DFT results

1. Rh2Pt(0001) (P-3m1), 19.9 Å film: DFT (r2SCAN) density of states N(E) averaged over approximately E_F ± 0.2 eV 1.614 states/eV per atom
2. Hf3TiSe4Te4 (P3m1), Ta substituting for Hf (next to 3 Se and 3 Te), 1 in 9: HSE06+D3(BJ) (remark: doubtful: it includes the strain energy of another functional's geometry) substitutional energy 2.2 eV
3. Sc3In2AlN6 (P2/m), neutral N vacancy (next to 2 In and 4 Sc), 24-atom cell, from the pure elements: DFT-PBEsol E_f 2.4 eV
4. Ba2Zn (I4/mmm): DFT-PBEsol density of states N(E) averaged over approximately E_F ± 0.2 eV 1.037 states/eV per atom, mean carrier speed at the Fermi energy 3.984 10⁵ m/s
5. Pt4SeS5Te2 (P1): r²SCAN+D3(BJ) density of states N(E) averaged over approximately E_F ± 0.4 eV 0.201 states/eV per atom, mixing energy relative to Pt2Se3Te and Pt2S3Te in the Cm structure 4.593 meV/atom
6. ZnGaAsS(11-20) (R3m), 13.7 Å film: PET-OMAD-S (machine-learned potential) specific surface energy 0.5 J m-2
7. Fe13Ga9 (C2/m): BEEF-vdW density of states N(E) averaged over approximately E_F ± 0.4 eV 0.736 states/eV per atom, spin polarization ratio near the Fermi energy -46.45 %, max. atomic spin moment m_s 2.432 Bohr magnetons
8. BaSc2As2 (I4/mmm), (100) surface, 4.4 Å film: DFT (r2SCAN) (remark: doubtful: the gap is so narrow that the bands may be crossed or inverted) calculated smallest valence-to-conduction band gap at the same k-point 0.034 eV
9. CdZn3STe3 (Pm), Br substituting for Te (site 3 of 6), 1 in 12: AM05 calculated largest eigenvalue gap in the neighborhood of the Fermi level 0.519 eV, calculated energy gap between occupied and unoccupied states 0.000 eV
10. MgZn3Se4 (I-42m), point defect Ag_Zn (site 1 of 2), 1 in 12: DFT (r2SCAN) (remark: doubtful: the k-mesh, or the interpolation on it, may be too coarse) net spin magnetisation per cell 0.333 Bohr magnetons, max. atomic spin moment m_s 0.056 Bohr magnetons
11. BaMgO2 (P4/nmm): PBEsol+D3 CBM effective mass 0.48 m0
12. Ag5Al3 (R3m): HISS calculated energy band gap 0.0 eV
13. pentavanadium octasulfide (C2/m), point defect Au_S (site 2 of 3), 1 in 16: r²SCAN+rVV10 net spin magnetisation per cell 19 Bohr magnetons, max. atomic spin moment m_s 2.000 Bohr magnetons
14. CdSnAt4 (P21/m): hybrid DFT (HSE06) (remark: doubtful: it includes the strain energy of another functional's geometry) formation energy from the elements -0.8 eV/atom
15. InAlTe3 (Cc): r²SCAN+D3(BJ)-ATM volume 34 Å^3/atom
16. SnGe12Si3 (P3m1), point defect Sb_Si (site 2 of 3), 1 in 9: DFT-PBEsol calculated energy gap between occupied and unoccupied states 0.000 eV
17. K2AsHF6 (P1), point defect V_F (q = 0) (site 4 of 6), 30-atom cell, from the pure elements: hybrid DFT (HSE06) E_f 5.4 eV
18. RbHg2F5 (Immm), point defect Li_i (q = 0), 32-atom cell, from the pure elements: BEEF-vdW (remark: doubtful: it includes the strain energy of another functional's geometry) E_f -3.1 eV
19. ScAlNb2O8 (Cm), point defect V_Nb (q = 0) (5-fold site), 36-atom cell, from the pure elements: MS-B86bl (remark: doubtful: it includes the strain energy of another functional's geometry) E_f 16.1 eV
20. RhPdAs(100) (P4/nmm), 5.8 Å film: r²SCAN+D3(BJ)-ATM density of states N(E) averaged over approximately E_F ± 0.2 eV 0.548 states/eV per atom
21. Ru6Pt(11-20) (R-3m), 4.0 Å film: DFT (r2SCAN) average nearest-neighbor distance 2.493 angstrom, film thickness (nucleus to nucleus) 2.692 angstrom, minimum distance between any two atoms 2.414 angstrom
22. Hf3TiBi4 (Pmmn): HSE06+D3(BJ) density of states N(E) averaged over approximately E_F ± 0.4 eV 0.563 states/eV per atom
23. ErTiGe(001) (P4/nmm), 7.6 Å film: DFT-PBEsol specific surface energy 0.7 J m-2
24. YCo9Si2 (I41/amd), point defect Al_Si, 1 in 4: DFT (r2SCAN) density of states N(E) averaged over approximately E_F ± 0.4 eV 0.874 states/eV per atom, spin polarization ratio near the Fermi energy -52.84 %, net spin magnetisation per cell 25.41 Bohr magnetons, max. atomic spin moment m_s 1.664 Bohr magnetons